zircon-type HfSiO<sub>4</sub>, (F<sub>O</sub> + La<sub>Hf</sub>) complex, charge -1, spin 1/2, about Cs symmetry, nucleus: O with 1 Si at 1.64 Å and 2 Hf at 2.08 to 2.18 Å, 1.64 Å from the atom with the most spin by hybrid DFT (HSE06) (remark: this charge is never the stable one) => p contribution to the site's PAW-sphere spin magnetisation 0.042 electrons
SiHCl2 adsorbed on Co/Si-terminated CoSi(100) precovered with 3.2 Me-amd per nm², 1.56 nm² cell, Me-amd: N,N'-dimethylacetamidinate by optB88-vdW//rev-vdW-DF2 (remark: the same calculation in rev-vdW-DF2 missed its lab check on clean surfaces; the layer has a lower arrangement that the search missed; the clean surface's cell may differ in width) => shift in adsorption energy vs. the clean surface (positive if weaker) 0.70 eV
amorphous HfO2 with 6.7 OH per nm², F atom (bonded to C, and to Hf of the surface) of intact adsorbed CH2F2, coverage 0.84 per nm² by r2SCAN+rVV10 (remark: one small patch, and a learned potential made the glass) => F–C bond length 1.39 Å, length of the F-Hf bond to the substrate 2.56 Å, height relative to the topmost heavy atom of the surface before adsorption -1.3 Å
Cl-segregated Ru(0001)/TaN(0001) coincidence interface, with TaN in the WC prototype and Ta-terminated, 1.01 nm² of interface per solute atom, surface cell ratio 16:13, relative rotation 13.9°, residual TaN strain 2.2% / 2.2% by DFT (r2SCAN) (remark: this method missed its lab check; an idealized interface, with no sites tried inside the TaN; the host has moments that may be an artifact; the conductor would break within itself first) => change in Griffith work of interfacial separation per solute atom (Rice-Wang, negative if embrittling), solute on the ruthenium fracture surface -5.03 eV, ΔW<sub>sep</sub> per unit area, solute staying with the Ru slab on separation -0.80 J/m2